DFT results

With r2SCAN+rVV10, we obtain for one Nb adatom at the triangular-microfaceted B step of the Cu(111) surface (remark: this method missed its lab check on barriers; the adatom is metastable, as it's lower once it enters or rearranges the surface; functionals disagree on its spin) a hopping barrier on the upper terrace of 0.015 eV, a hopping barrier along the step's foot of 0.194 eV, a barrier for descending the step by a hop, from its upper edge of 0.831 eV, a Ehrlich-Schwoebel barrier by a hop (descent saddle less terrace saddle) of 0.827 eV, a barrier for descending the step by exchange, from its upper edge of 0.027 eV and a Ehrlich-Schwoebel barrier by exchange (descent saddle less terrace saddle) of 0.022 eV.
Calculations on a single Hf adatom at an A step (with a square microfacet) of Ru(0001) with RPBE (remark: the same calculation in r2SCAN+rVV10 missed its lab check on barriers) yield a hopping barrier on the upper terrace of 0.307 eV, a hopping barrier along the step's foot of 0.595 eV, a barrier for descending the step by a hop, from its upper edge of 0.752 eV, a Ehrlich-Schwoebel barrier by a hop (descent saddle less terrace saddle) of 0.823 eV, a barrier for descending the step by exchange, from its upper edge of 0.385 eV and a Ehrlich-Schwoebel barrier by exchange (descent saddle less terrace saddle) of 0.456 eV.
Calculations on a single Fe adatom at a close-packed step of Ag(100) with RPBE (remark: the same calculation in r2SCAN+rVV10 missed its lab check on barriers; the adatom is metastable, as it's lower once it enters or rearranges the surface) yield a hopping barrier on the upper terrace of 0.528 eV, a hopping barrier along the step's foot of 0.327 eV, a barrier for descending the step by a hop, from its upper edge of 0.672 eV, a Ehrlich-Schwoebel barrier by a hop (descent saddle less terrace saddle) of 0.190 eV, a barrier for descending the step by exchange, from its upper edge of 0.167 eV and a Ehrlich-Schwoebel barrier by exchange (descent saddle less terrace saddle) of -0.315 eV.
With RPBE, we obtain for a single Sn adatom at an A step (with a square microfacet) of Ni(111) (remark: the same calculation in r2SCAN+rVV10 missed its lab check on barriers) a hopping barrier on the upper terrace of 0.061 eV, a hopping barrier along the step's foot of 0.237 eV, a barrier for descending the step by a hop, from its upper edge of 0.408 eV, a Ehrlich-Schwoebel barrier by a hop (descent saddle less terrace saddle) of 0.409 eV, a barrier for descending the step by exchange, from its upper edge of 0.512 eV and a Ehrlich-Schwoebel barrier by exchange (descent saddle less terrace saddle) of 0.514 eV.
With r2SCAN+rVV10, we obtain for a lone Zn adatom at an A-type step edge on the Zn(0001) surface (remark: this method missed its lab check on barriers) a hopping barrier on the upper terrace of 0.017 eV, a hopping barrier along the step's foot of 0.213 eV, a barrier for descending the step by a hop, from its upper edge of 0.099 eV, a Ehrlich-Schwoebel barrier by a hop (descent saddle less terrace saddle) of 0.077 eV, a barrier for descending the step by exchange, from its upper edge of 0.127 eV and a Ehrlich-Schwoebel barrier by exchange (descent saddle less terrace saddle) of 0.105 eV.
Calculations on a single Al adatom at an A step (with a square microfacet), with Bi in every second site of its edge, of Al(111) with RPBE (remark: the same calculation in r2SCAN+rVV10 missed its lab check on barriers; the adatom is metastable, as it's lower once it enters or rearranges the surface; the added element's arrangement is assumed) yield a hopping barrier on the upper terrace of 0.065 eV, a hopping barrier along the step's foot of 0.184 eV, a barrier for descending the step by a hop, from its upper edge of 0.482 eV, a Ehrlich-Schwoebel barrier by a hop (descent saddle less terrace saddle) of 0.564 eV, a barrier for descending the step by exchange, from its upper edge of 0.024 eV and a Ehrlich-Schwoebel barrier by exchange (descent saddle less terrace saddle) of 0.106 eV.
Calculations on a single Pd adatom at an A step (with a square microfacet) of Ir(111) with PBEsol (remark: the same calculation in r2SCAN+rVV10 missed its lab check on barriers) yield a hopping barrier on the upper terrace of 0.199 eV, a hopping barrier along the step's foot of 0.705 eV, a barrier for descending the step by a hop, from its upper edge of 0.486 eV and a Ehrlich-Schwoebel barrier by a hop (descent saddle less terrace saddle) of 0.178 eV.